Computed values

K2HfNbO6 (space group Fm-3m)
functional: DFT-r2SCAN
density of states within about 0.4 eV of the Fermi level: 0.480 states/eV per atom

PdCuTe4 (space group P2/m)
functional: DFT-HSE06
density of states within about 0.4 eV of the Fermi level: 0.418 states/eV per atom

Au₂Ag₃ (space group C2/m), neutral Ag-site vacancy (site 2 of 2), 30 atoms per supercell
functional: DFT-HSE06
density of states within about 0.4 eV of the Fermi level: 0.215 states/eV per atom

Ag3Zn4Al2 (space group C2/m), Pt substituting for Ag (next to 2 Ag, 4 Al and 6 Zn), 1 in 12
functional: r2SCAN-L
density of states within about 0.4 eV of the Fermi level: 0.285 states/eV per atom

PdAl₂ (space group Fm-3m), Sb substituting for Pd, substitution level 1/16
functional: DFT-PBEsol
remark: doubtful
density of states within about 0.4 eV of the Fermi level: 0.345 states/eV per atom

Ti₃CrN₄ (space group R-3m), neutral antisite Ti on the Cr sublattice, 32 atoms per supercell
functional: DFT-PBEsol
density of states within about 0.4 eV of the Fermi level: 0.426 states/eV per atom
spin polarisation near the Fermi level: -0.46 %
net spin moment of the cell: 4.974 μB
largest spin moment on one atom: 1.759 μB

MgAu₆Ge (space group P4/mmm)
functional: DFT-HSE06
density of states within about 0.4 eV of the Fermi level: 0.290 states/eV per atom

LaAl₂Sn₂ (space group Fmmm)
functional: DFT-r2SCAN
density of states within about 0.4 eV of the Fermi level: 0.618 states/eV per atom

BaNbNiAs2 (space group I-4m2), Sb substituting for As, 1 in 10
functional: HISS
density of states within about 0.4 eV of the Fermi level: 0.482 states/eV per atom

Ti₅Ru₆Zn (space group Immm), neutral antisite Zn on the Ti sublattice (site 1 of 3), 24 atoms per supercell
functional: DFT-PBEsol
density of states within about 0.4 eV of the Fermi level: 0.572 states/eV per atom

Hf₂Zr₂Co₂In₅ (space group P2/m), neutral Zr-site vacancy, 33 atoms per supercell
functional: r2SCAN+rVV10
density of states within about 0.4 eV of the Fermi level: 0.548 states/eV per atom

Pd₁₄ZnAs (space group Amm2), Cu substituting for Pd (site 1 of 7), substitution level 1/28
functional: r2SCAN+SOC
density of states within about 0.4 eV of the Fermi level: 0.999 states/eV per atom

NaRuBi2O6 (space group R3)
functional: optB88-vdW
density of states within about 0.4 eV of the Fermi level: 0.512 states/eV per atom

CaHf3N4 (space group P63/mmc), neutral Ca vacancy, 48-atom cell
functional: DFT-HSE06
density of states within about 0.4 eV of the Fermi level: 0.169 states/eV per atom

ordered Zr₁.₅Ti₁.₅Ir (space group R32)
functional: DFT-PBEsol
density of states within about 0.4 eV of the Fermi level: 1.269 states/eV per atom
highest zone-centre vibration of the computed cell: 284.8 cm⁻¹

Hf₂Zr₄CN₅ (space group Pmmm), neutral Zr-site vacancy (site 1 of 3), 48 atoms per supercell
functional: DFT-HSE06
density of states within about 0.4 eV of the Fermi level: 0.235 states/eV per atom

Ga4AlBN4Sb2 (space group Cm)
functional: HISS
density of states within about 0.4 eV of the Fermi level: 0.070 states/eV per atom

TiTaCo4Pt2 (space group Pmm2), neutral Co vacancy (site 3 of 4), 32-atom cell
functional: DFT-PBEsol
density of states within about 0.4 eV of the Fermi level: 0.814 states/eV per atom
spin polarisation near the Fermi level: -44.84 %
net spin moment of the cell: 8.971 μB
largest spin moment on one atom: 1.098 μB

HfTiS₂Se₂ (space group Pm)
functional: optB88-vdW
density of states within about 0.4 eV of the Fermi level: 0.191 states/eV per atom

Li₂OsCl₆ (space group R-3), Mn substituting for Li, substitution level 1/8
functional: r2SCAN+rVV10
density of states within about 0.4 eV of the Fermi level: 0.302 states/eV per atom
spin polarisation near the Fermi level: -93.89 %
net spin moment of the cell: 12 μB
largest spin moment on one atom: 4.551 μB

Mg3RhAg2 (space group P4/mmm), Au substituting for Mg (13-fold site), 1 in 12
functional: vdW-DF3-opt1
density of states within about 0.4 eV of the Fermi level: 0.328 states/eV per atom

CrPt3 (space group I4/mmm), Co substituting for Pt (site 1 of 2), 1 in 24
functional: DFT-PBEsol
density of states within about 0.4 eV of the Fermi level: 1.078 states/eV per atom
spin polarisation near the Fermi level: -5.91 %
net spin moment of the cell: 2.944 μB
largest spin moment on one atom: 2.532 μB

Nb₃V₈Al (space group P3m1), Ti substituting for vanadium (site 2 of 4), substitution level 1/24
functional: DFT-HSE06
remark: doubtful: the cell isn't fully relaxed
density of states within about 0.4 eV of the Fermi level: 0.800 states/eV per atom

Ti₄Mo₃Al₉ (space group P4/mmm)
functional: optB88-vdW
density of states within about 0.4 eV of the Fermi level: 0.659 states/eV per atom

Hf₅NbPd₄Al₆ (space group Amm2)
functional: r2SCAN+SOC
density of states within about 0.4 eV of the Fermi level: 0.534 states/eV per atom

RhSi2 (space group C2/m), Pd substituting for Rh (site 2 of 2), 1 in 12
functional: DFT-PBEsol
remark: doubtful
density of states within about 0.4 eV of the Fermi level: 0.249 states/eV per atom

Hf₄Zr₂CN₅ (space group C2/m), O substituting for N (site 2 of 3), substitution level 1/15
functional: TM
density of states within about 0.4 eV of the Fermi level: 0.287 states/eV per atom

TiRh₂Al₈ (space group Immm), Ag substituting for Rh, substitution level 1/6
functional: MS-PBEl
density of states within about 0.4 eV of the Fermi level: 0.281 states/eV per atom

PdCu₇ (space group Fm-3m), Ag substituting for Pd, substitution level 1/4
functional: DFT-r2SCAN
density of states within about 0.4 eV of the Fermi level: 0.270 states/eV per atom

SrCa₂MgAu₄ (space group R-3m), Cu substituting for Mg, substitution level 1/4
functional: r2SCAN+SOC
density of states within about 0.4 eV of the Fermi level: 0.452 states/eV per atom

MgAgSn (space group F-43m), neutral antisite Sn on the Ag sublattice, 24 atoms per supercell
functional: DFT (LDA)
density of states within about 0.4 eV of the Fermi level: 0.318 states/eV per atom

NdCoSi₃ (space group I4mm), Ce substituting for Nd, substitution level 1/5
functional: r2SCAN+SOC
remark: doubtful: the cells may be in different spin or electronic states, so their differences needn't come from the stated change
density of states within about 0.4 eV of the Fermi level: 0.527 states/eV per atom
net spin moment of the cell: 11.93 μB
largest spin moment on one atom: 2.745 μB
largest orbital moment on one atom, in size: 0.593 μB